| crystal | symmetry | system | theory | remark | result |
|---|---|---|---|---|---|
| excess oxygen atom in a-Hf41Si11N48 | - | averaged over structural models, ZPE neglected | RPBE on rescaled r2SCAN geometries | not checked against measurements; an unconverged hop may be higher; the glass itself settled at a saddle, which makes this unsure; a most stable site has a host atom moved to another place, and a lower one may have been missed; for H in metallic glasses such barriers are mostly above the measured ones; a learned potential made the glass | diffusion energy barrier 2.47 eV |
| beta-Si3N4 | - | (Al_{Si}–Ti_{Si}) defect complex, charge 0, spin 1/2, about C1 symmetry, nucleus: N with 3 Si at 1.74 to 1.76 Å, 2.86 Å from the atom with the most spin | DD-PBE0 on HSE06 geometries | - | ¹⁴N isotropic hyperfine coupling constant 5.62 MHz; nitrogen-14 anisotropic hyperfine parameter (A∥ − a)/2 5.30 MHz; e²Qq/h (¹⁴N) -1.44 MHz; Voronoi spin population of the atom 0.092 electrons |
| gas-phase ion-pair formation e⁻ + LaCl3(PMe3) → LaCl2(PMe3)⁺ + Cl⁻ + e⁻ | - | - | B2GP-PLYP-D3(BJ)//ωB97X-D3(BJ) | not checked against measurements | thermochemical reaction threshold ΔE(0 K) 7.06 eV |
| wurtzite GaN | P63mc | Mn on Ga's site next to interstitial H, charge +1, spin 2, about Cs symmetry, nucleus: Ga with 4 N at 1.91 to 1.99 Å and 1 Mn at 2.72 Å, 2.72 Å from the atom with the most spin, mean of 2 alike | r2SCAN on HSE06 geometries | - | C_Q(⁶⁹Ga) -20.1 MHz; Voronoi spin population of the atom 0.006 electrons |
| Ir(111) slab with a p(2×2) array of O adatoms in threefold fcc positions (¼ monolayer) | - | F atom (bonded to C; one of 5 alike) of intact adsorbed hexafluorobutadiene, 0.98 nm⁻² coverage | r2SCAN ΔSCF on r2SCAN+rVV10 geometries | not checked against measurements; at best metastable, as a reacted form is lower; a bond of the surface opens | ΔE_B(F 1s) + Φ(adsorbate-free surface), relative to the average over 5 F bonded to C in gaseous C4F6 -2.66 eV; initial-state part of the F 1s shift (relative to F bonded to C in gaseous C4F6, a mean over 5 such atoms, after adding the adsorbate-free surface's work function) -0.64 eV; final-state (screening) part of the F 1s shift (relative to F bonded to C in gaseous C4F6, a mean over 5 such atoms, after adding the adsorbate-free surface's work function) -2.02 eV |
| acid hydrolysis of the Si–N bond in the silicon nitride cluster model SiF3-N(SiH3)2 by H3O⁺ in aqueous solution | - | 6 additional explicit water molecules, 1 M etchant, associative mechanism | r2SCAN-D4/SMD//B3LYP-D4 | this method missed its lab check; the change with temperature is unreliable; probably too high, as the hydronium must stay beside the bond; ωB97M-V's Si-N barriers are far below those from measured etch rates | base-10 logarithm of the per-bond Eyring rate in s⁻¹ at 80 °C and an etchant concentration of 1 mol L⁻¹ 5.8; base-10 logarithm of the per-bond Eyring rate in s⁻¹ at 160 °C and an etchant concentration of 1 mol L⁻¹ 5.3 |
| rock salt AlN with Mg on 12.5% of the cation sites and W on 4.17% of the cation sites | - | stress-free, one quasi-random Al40Mg6W2N48 cell | r2SCAN meta-GGA | the same calculation in r2SCAN+rVV10 missed its lab check | relative energy with respect to the wurtzite phase 220.0 meV per formula unit |
| a bilayer of H-MoSTe (S-Mo-Te from the bottom) on H-MoSTe (Te-Mo-S from the bottom) sliding from AbA BcB to AbA CaC stacking | - | sites lettered from the bottom, anions in capitals | rev-vdW-DF2 | not checked against measurements; sensitive to the choice of valence shells | shear domain wall energy (Frenkel-Kontorova model) 0.953 eV/nm; energy per unit length of a tensile strain soliton (FK model) 1.518 eV/nm; tensile domain wall thickness in the FK model 5.67 nm |
| CuAu-I ordered In0.5Ga0.5As | P-4m2 | point defect Pd_{Ga}, total magnetic moment 0 μB for q = +1 and 1 μB for q = 0 | HSE06 hybrid DFT | from an extrapolated curve; such barriers missed their lab check, and real ones can be far lower | height of the crossing point above the initial-state minimum in the configuration coordinate diagram, electron capture at q = +1 0.76 eV |
| HfO2 in the antipolar Pbca structure, dual-substituted on the cation sublattice with 6.25% Y and 6.25% Nb | - | coherent with the (001) plane of the polar phase at +2% biaxial strain, in its own most stable orientation, one SQS supercell (Hf28Y2Nb2O64) | r2SCAN+rVV10 | - | effective coordination number of oxygen 3.4; d_mean(O), bond length 2.144 Å |
| amorphous mixed oxide of indium, gallium and zinc in the atomic proportions 1:1:4 | - | Zn atom (bonded to 4 O and 1 H; to 4 O without the defect; 1.71 Å from the defect) at an O vacancy with one H 2.9 Å away (charge -1; as H on metal; the missing O was bonded to 4 Zn; the metals nearest to the vacant site are Zn at 1.1 Å, Zn at 1.6 Å, Zn at 2.2 Å, Zn at 3.2 Å and Zn at 3.3 Å) | r2SCAN meta-GGA | such values missed their lab check; a learned potential made the glass; metals trap two of the electrons, and in HSE06 such forms are almost never as stable as charge +1; includes a lasting rearrangement of the glass | nuclear quadrupole coupling constant C_Q of ⁶⁷Zn 16.7 MHz; asymmetry parameter η of the electric field gradient tensor 0.82 |
| NbAl3 | I4/mmm | D022 structure, in hydrostatic tension | r2SCAN meta-GGA | - | length of the most stretched Nb–Al bond at 0% mean linear strain 2.875 Å; length of the most stretched Nb–Al bond at 0.8% mean linear strain 2.898 Å; length of the most stretched Nb–Al bond at 2% mean linear strain 2.933 Å; length of the most stretched Nb–Al bond at 4% mean linear strain 2.992 Å; length of the most stretched Nb–Al bond at 6% mean linear strain 3.052 Å; length of the most stretched Nb–Al bond at 8% mean linear strain 3.111 Å |